Simulation summary

[rev-vdW-DF2] reaction Ir(hfac)(CO)2* → Ir(hfac)(CO)* + CO* on Ir(211) precovered with 5.5 CH3 per nm², 1.82 nm² cell, hfac: hexafluoroacetylacetonate (remark: this method missed its lab check on clean surfaces' barriers; the saddle has no imaginary mode on a rigid slab): barrier height from the adsorbed reactant to the transition state = 0.00 eV, saddle-point energy with respect to the gaseous reactant = -2.65 eV, difference in gas-referenced transition-state energy between the covered and clean surfaces (covered − clean) = 1.53 eV
[PBEsol + Kubo-Greenwood] wolfram in Im-3m, Cl randomly substituted for W, N_defects/N_sites = 3.0/100, static ions, directional average (remark: spin-orbit coupling, which is left out, would probably raise it): residual resistivity ρ_0 = 34.8 uOhm cm, ρ_res/c (c = defect concentration) = 12 μΩ cm per % of sites
[HSE06 on r2SCAN geometries] amorphous oxide of In and Ga in the atomic ratio 2:1, Ga atom (bonded to 4 O; to 5 O without the defect; 2.15 Å from the defect) at an O vacancy (charge +2; the missing O was bonded to 2 In and 2 Ga; nearest metals In at 2.1 Å, Ga at 2.2 Å, In at 2.2 Å, Ga at 2.5 Å and Ga at 3.7 Å) (remark: such values missed their lab check; a learned potential made the glass): quadrupole interaction constant C_Q of the ⁷¹Ga nucleus = 20.1 MHz
[rev-vdW-DF2] reaction AlH(CH3)2* → Al(CH3)2* + H* on Al-terminated RuAl(100) precovered with 1.9 dmbd per nm², 1.61 nm² cell, dmbd: 2,3-dimethylbutadiene (remark: this method missed its lab check on clean surfaces' barriers; the program warned about an electronic state): activation barrier for the back reaction starting from separately adsorbed products = 0.93 eV
[r2SCAN+rVV10//rev-vdW-DF2] Co(CH2CHCH2)(CO)3* dissociation to Co(CH2CHCH)(CO)3* and H* on the Co/Si-terminated CoSi(100) surface at a preadsorbed N(CH3)2 coverage of 2.6 nm⁻², in-plane cell area 1.56 nm² (remark: the same calculation in rev-vdW-DF2 missed its lab check on clean surfaces' barriers; the slab's lower magnetic state isn't used): saddle-point energy with respect to the gaseous reactant = -1.61 eV, difference in gas-referenced transition-state energy between the covered and clean surfaces (covered − clean) = 0.15 eV
[DD-r2SCAN] low quartz (silicon dioxide), carbon on the oxygen site neighboring a copper interstitial (C_O–Cu_i), lowest formation energy configuration for each q (remark: the supercell may bias an open shell's anisotropy; not checked against measurements): minimum principal component of the elastic dipole tensor for q = 0 (positive = expansive) = 2.7 eV, intermediate eigenvalue of the elastic dipole tensor in charge state 0 (positive for lattice expansion) = 4.9 eV, maximum eigenvalue of the elastic dipole tensor P_ij for q = 0 (positive = expansive) = 10.5 eV
[r2SCAN+rVV10] adsorbate-free rutile GeO2(110), etch step CF4(g) → CF3 (on 1 O) + F (on 1 Ge) (CF4 breaking its C-F bond), simulation cell of 1.07 nm² (remark: not checked against measurements; sensitive to the slab's thickness): activation energy from the adsorbed state = 1.87 eV, transition state energy E_TS referenced to the free reactants = 1.43 eV, backward barrier = 2.99 eV, overall barrier height (largest energy of any state relative to any preceding state) = 1.87 eV
[r2SCAN+rVV10] V monomer on Ni(100) (remark: this method missed its lab check on barriers; functionals disagree on its spin): hopping barrier along the easiest diffusion direction = 0.550 eV, energy barrier for the exchange mechanism with a surface atom = 1.145 eV
[harmonic transition-state theory on optB88-vdW//rev-vdW-DF2] the reaction Mo((CH3)3CN)2(N(CH3)2)2* → Mo((CH3)3CN)2(N(CH3)2)* + N(CH3)2* on Mo(321) precovered with 7.8 O per nm², 1.67 nm² cell (remark: the same calculation in rev-vdW-DF2 missed its lab check on clean surfaces' barriers; the layer rearranges into a higher form than its reference, and a lower one may exist; it may split as it lands; may be too fast, as any rise to the separated fragments isn't counted): log10 of the forward rate constant in s⁻¹ at 200 °C = 6.9, log10 of the forward rate constant in s⁻¹ at 300 °C = 8.0, log10 of the forward rate constant in s⁻¹ at 400 °C = 8.8
[r2SCAN + T-matrix and Boltzmann transport] monoclinic hafnium dioxide in P2_1/c, iron interstitial (Fe_i), charge state +2, 2 unpaired electrons, free-carrier scattering neglected, defect concentration 1 × 10²⁰ cm⁻³, directionally averaged (remark: this method missed its lab check on dopants that give free carriers; the defect's scattering is probably a little low; leaves out scattering by the defect's spin or reorientation; the host's anharmonic force constants fit less well than usual): lattice thermal conductivity κ_L at room temperature for a boundary mean free path of 20 nm = 4.70 W m⁻¹ K⁻¹, lattice thermal conductivity κ_L at room temperature for a boundary mean free path of 100 nm = 7.08 W m⁻¹ K⁻¹, lattice thermal conductivity κ_L at room temperature for a boundary mean free path of 1000 nm = 9.78 W m⁻¹ K⁻¹
[rev-vdW-DF2//r2SCAN+rVV10] AlN(10-10) surface passivated with one fluorine atom on every top-layer aluminum and one hydrogen atom on every top-layer nitrogen, etch step *Al + *NH2 + HBr(g) → *Al-Br + NH3(g) (HBr turning NH2 into NH3; once the site has reacted with 1 HBr), simulation cell of 0.93 nm² (remark: not checked against measurements; a higher saddle may lie on the way; a lower path may exist; includes the relief of any strain from the step before; the reference surface relaxed to a lower form; the saddle covers only a later part of the step): activation energy from the adsorbed state = 2.87 eV, transition state energy E_TS referenced to the free reactants = 2.49 eV
[PBEsol] bare silicon (001) surface with a 2×1 reconstruction, band of the rock of GeH2 bonded to two Ge (mixed with the wag of H bonded to Ge and Si; one mode per cell) at the reacting site after the step Ge2H6(g) → Ge2H5* + H* (at the two atoms of one dimer (bare Ge and bare Ge)), in-plane cell area of 2.4 nm² (remark: not checked against measurements; the product may have lower forms; rough, from few k-points): IR intensity per cell summed over both in-plane directions = 3.5 km/mol
[LC-ωPBE-D3(BJ)/SMD//B3LYP-D4] HCl + Hf(OH)3(OHfF3) → HfF3Cl + Hf(OH)4 (in water), 1 mol dm⁻³ in pure water, undissociated forms, no explicit solvent (remark: checked against only a few measurements): ΔG of reaction (25 °C) = -1.1 kJ/mol
[r2SCAN + one-dimensional multiphonon theory with HSE06 coupling] β-trisilicon tetranitride in P6_3/m, aluminum on the silicon site neighboring a silicon-on-nitrogen antisite (Al_Si–Si_N), at the N site with 3 Si neighbors (average distance 1.73 Å), spin moment 0 μB in the 0 charge state and 1 μB in the -1 charge state, with the -1 charge state in a metastable structure (remark: one charge is never the lowest (negative U); the pair isn't bound at some charges; the carrier changes its orbital on the way; from an extrapolated curve; near or past the s-wave limit, so it only shows fast capture; such values missed their lab check badly, and real capture can be far faster): σ_n (direct multiphonon, 300 K, q = 0) = 7.6e-14 cm²
[ωB97M-V/SMD//B3LYP-D4 with 12 explicit outer waters] reaction [Y(C5H7O2)(H2O)6]²⁺ ⇌ [Y(C5H7O2)(OH)(H2O)5]⁺ + H⁺ in aqueous solution, ligand, in any protonation state: acetylacetonate (remark: this method missed its lab check; the method's mean absolute error on like measurements is 1.6 log units): dissociation constant (pKa, 25 °C) = 7.6, standard free energy of reaction (ΔG°_r, 25 °C) = 43.2 kJ/mol
[LAK on r2SCAN geometries] amorphous multicomponent oxide with In, Ga and Zn cations in a mole ratio of 3:2:1, In atom (bonded to 6 O at 2.10 to 2.43 Å), pristine structure from quench run 6 (remark: such values missed their lab check, which had only other elements; a learned potential made the glass; the sign means little, as η is near 1): quadrupole coupling constant C_Q of ¹¹⁵In = 222 MHz